When nitratine (sodium nitrate) (pressure: 4 GPa) is calculated with GGA-PBEsol (remark: doubtful), the hole mass (harmonic mean over directions) is 6.377 m_e. We ran r²SCAN on KLuSn2O6 (P4/mmm) (remark: doubtful: it includes the strain energy of another functional's geometry) and found that its formation energy is -2.25 eV per atom.